r2SCAN meta-GGA run on SrPtAgGe2 (space group I-4m2) finished: lowest zone-center optical phonon frequency (negative if imaginary) = 28.99 cm^-1
r²SCAN+rVV10 run on SnGeO2 (space group P4mm), (001) in-plane biaxial strain of -4.5% finished: lowest zone-center optical phonon frequency (negative if imaginary) = 127.5 cm^-1